DFT results

Q: What does DFT-PBEsol give for the (110) surface of TiSnS3Se [Imm2] (10.1 Å film)?
A: The ionization potential (IP) is 5.5 eV.

Task: estimate the DFT-PBEsol result for a (010)-oriented surface of orthorhombic tellurium (Te) [P2₁2₁2₁] (12.7-Å-thick slab).
Answer: ionization potential (IP) 4.6 eV
Experiment gives Te (P3121) an ionisation energy of 4.9 eV (photoemission threshold).

Task: estimate the DFT (LDA) result for the (110) surface of rock-salt PbTe [Fm-3m] (13.7 Å film).
Answer: ionization potential (IP) 5.0 eV
Experimentally, PbTe (Fm-3m) has an ionisation energy of 5 eV (photoemission threshold).

Task: estimate the BLYP+D3(BJ) result for a (112̄0)-oriented trigonal InGa₂AlP₄ surface [P3m1] (7.8-Å-thick slab).
Answer: ionization potential (IP) 5.1 eV

Q: What does r2SCAN+rVV10 give for the (11-20) surface of KN3 [R-3m] (6.2 Å film)?
A: The ionization potential (IP) is 4.8 eV.

Q: What does hybrid DFT (HSE06) give for a (010)-oriented monoclinic FeSbSe surface [P2₁/c] (12.1-Å-thick slab)?
A: The ionization potential (IP) is 4.8 eV.

Task: estimate the r2SCAN+rVV10 result for a (112̄0)-oriented rhombohedral LuCuO₂ surface [R3̄m] (5.1-Å-thick slab).
Answer: ionization potential (IP) 3.8 eV

Q: What does rev-vdW-DF2 give for a 2D slab of orthorhombic vanadium(IV) oxyfluoride (VOF₂) [Imm2] (1 ML)?
A: The ionization potential (IP) is 6.7 eV.

Task: estimate the r2SCAN+rVV10 result for a sheet of CoCl3 [P-31m] (3 layers).
Answer: ionization potential (IP) 7.1 eV

Q: What does DFT-PBEsol give for a (010)-oriented monoclinic B₄NP₂As surface [Cm] (6.1-Å-thick slab)?
A: The ionization potential (IP) is 5.6 eV.

Task: estimate the HISS result for a (110)-oriented triclinic K₂MnHgCl₆ surface [P1̄] (7.2-Å-thick slab) (remark: not the ground state).
Answer: ionization potential (IP) 8.0 eV

Task: estimate the r2SCAN+D3(BJ)-ATM+SOC result for a (112̄0)-oriented hexagonal LuTeH surface [P6̄m2] (5.8-Å-thick slab).
Answer: ionization potential (IP) 4.6 eV

Task: estimate the HISS+SOC result for a sheet of CuI [P-3m1] (2 layers).
Answer: ionization potential (IP) 5.7 eV
When CuI (F-43m) is measured, the ionisation energy is 5.2 eV.

Q: What does DFT (r2SCAN) give for a (001)-oriented pyrite sodium hyperoxide surface (10.9-Å-thick slab)?
A: The ionization potential (IP) is 4.3 eV.

Task: estimate the DFT (LDA) result for a 2D slab of rhombohedral platinum disulphide (PtS₂) [R3̄m] (N = 2 layers).
Answer: ionization potential (IP) 6.1 eV

Q: What does HISS+SOC give for a (100)-oriented monoclinic AuAsO₃ surface [C2/m] (9.7-Å-thick slab)?
A: The ionization potential (IP) is 6.4 eV.